InGaAlSb3 in Imm2, (010) surface, 8.9 Å film; PET-OMat-S+D3(BJ) (machine-learned potential); surface energy 0.63 J m-2
(10-10)-oriented hexagonal Laves phase CaMg2 surface, 5.4 Å slab; DFT (PBE); computed energy band gap 0.00 eV
ordered Ga0.5Al0.5N, (11-20)-cut slab, around 8 Å in thickness; DFT-LDA; electron affinity 3.86 eV
GeSiO4 in P21/c, neutral Si vacancy, 36-atom cell; DFT (PBEsol); mean outward NN displacement Δr around the defect 0.105 Å; maximum atomic displacement in the host lattice 0.160 Å
ScSbSeTe2 in R3m, two-dimensional crystal, 2-layer; PBE+D3(BJ); cleaving energy 0.75 J m-2
tetragonal LaC2 in I4/mmm, (110) surface, 11.0 Å film; DFT (PBEsol); surface energy 0.65 J m-2
(100)-oriented α-cristobalite SiO2 surface, 10.2 Å slab; DFT (PBE); computed energy band gap 2.25 eV; vs lab value: bulk SiO2 (quartz, P3121): band gap = 9.0 eV (approximate)
(100)-oriented orthorhombic ZnSiN2 surface in Pna21, 13.1 Å slab; DFT-LDA; valence band maximum below the vacuum level 5.60 eV
intermetallic LaAu, (110)-cut slab, around 10 Å in thickness; DFT-LDA; DOS within ~0.2 eV of E_F 0.923 states/eV per atom
indium gallium aluminum phosphide (InGaAlP3) in P3m1, (11-20) face, 7.9 Å slab; DFT (PBEsol); mean nearest-neighbour distance 2.366 Å; vertical distance between the film's topmost and bottommost nuclei 6.771 Å; min. internuclear distance 2.312 Å
intermetallic PtSn4 in Ccce; MACE-MPA-0 (machine-learned potential); ΔH_f -0.29 eV per atom
(001)-oriented orthorhombic InS surface in Pnnm, 5.9 Å slab; DFT (PBEsol); electron affinity 4.77 eV